{"formula": "Pd2YB2C", "sg": "No. 139", "case": "(001)-oriented surface, half a plane of Pd termination above B", "xc": "r²SCAN", "Pd surface-atom displacement along the outward normal, referenced to the slab center [Å]": -0.28}
{"formula": "ZrCaSiO5", "sg": "No. 15", "case": "(100)-oriented surface, O termination above O and CaZrSiO", "xc": "r²SCAN", "O surface-atom displacement along the outward normal, referenced to the slab center [Å]": -0.10}
{"formula": "Cr3Si4", "sg": "I4/mmm", "case": "(110) surface, ending in Cr3Si4 over Cr3Si4", "xc": "r²SCAN", "Si surface-atom displacement along the outward normal, referenced to the slab center [Å]": 0.08}
{"formula": "BaZn2O3", "sg": "Immm", "case": "(010) surface, ending in BaZn2O3 over BaZn2O3", "xc": "r²SCAN", "Ba surface-atom displacement along the outward normal, referenced to the slab center [Å]": -0.09, "Zn surface-atom displacement along the outward normal, referenced to the slab center [Å]": -0.05}
{"formula": "magnesium titanium fluoride MgTiF6", "sg": "No. 148", "case": "(11-20)-oriented surface, half a plane of F termination above half a plane of F and F", "xc": "r²SCAN", "F surface-atom displacement along the outward normal, referenced to the slab center [Å]": 0.12}
{"formula": "gadolinium iron silicide GdFe2Si2", "sg": "No. 139", "case": "(103)-oriented surface, Fe termination above Si", "xc": "r²SCAN", "Fe surface-atom displacement along the outward normal, referenced to the slab center [Å]": -0.35}
{"formula": "intermetallic CrIr3", "sg": "No. 221", "case": "(110)-oriented surface, half a plane of CrIr termination above 2 Ir", "xc": "r²SCAN", "Ir surface-atom displacement along the outward normal, referenced to the slab center [Å]": -0.16, "Cr surface-atom displacement along the outward normal, referenced to the slab center [Å]": -0.12}
{"formula": "intermetallic ZrCu2Zn", "sg": "No. 225", "case": "(100)-oriented surface, half a plane of Cu termination above ZrZn", "xc": "r²SCAN", "Cu surface-atom displacement along the outward normal, referenced to the slab center [Å]": -0.16}